Simulation summary

At the PET-MAD-S 1.6 (machine-learned potential) level, the neutral N interstitial in ThCr2Si2-type Ir2YSi2 (25-atom supercell, referenced to the pure elements) shows an energy of formation of -0.24 eV.

According to DFT (PBEsol), the (001) surface of molybdenum digermanide (space group Pnma, orthorhombic) (8.5 Å thick layer) has a specific surface energy of 2.43 J m⁻².

According to DFT (PBEsol), a neutral missing C atom in In2CS (space group R3m, rhombohedral) (28-atom supercell, referenced to the pure elements) has an energy of formation of -0.77 eV.

According to DFT-LDA, the (001) surface of Ni2GeSi (space group P21/m) (11.5 Å film) has a work function φ of 4.70 eV.

According to PET-OMAD-S (machine-learned potential), a neutral missing Si atom in FeB-type hafnium monosilicide (32-site supercell, μ_Si at the Si-rich limit) has an energy of formation of 2.25 eV.

According to r²SCAN+D3(BJ), a N-for-S substitution (site 1 of 7) in Mo2W2S7Te (space group P3m1, trigonal) (1 out of 21) has an energy of substitution of 2.05 eV.

According to DFT (PBE), the (010) surface of HfMo (space group Cmmm) (7.4 Å film) has a specific surface energy of 1.67 J m⁻².

In the lab, undoped MgO (Fm-3m) shows a band gap of 7.8 eV (direct). According to PBE0, As substituting for O in MgO (space group Fm-3m) (1 in 27) has a calculated widest band gap in the vicinity of the Fermi level of 3.135 eV, a calculated ε(lowest unoccupied) − ε(highest occupied) of 0.000 eV, a total spin moment per cell of 1 μB and a maximum local spin moment of 0.361 μB.

At the DFT (PBE) level, W substituting for Ta in TaNbP2 (space group Pmm2) (1 in 8) shows an average DOS within approximately ±0.4 eV of the Fermi level of 0.214 states/eV per atom.

At the DFT (PBEsol) level, ZnNiAs2Te2 (space group Pmn2_1, orthorhombic) shows a bulk modulus K of 54 GPa.

At the DFT (PBE) level, AlSc2N3 (space group Immm, orthorhombic) shows an atomic volume of 10.6 Å3/atom.

At the WC level, As substituting for Si (next to 9 Si, 2 Ti and 3 Zr) in ZrTiSi4 (space group F222) (25% As) shows an average DOS within approximately ±0.4 eV of the Fermi level of 0.329 states/eV per atom.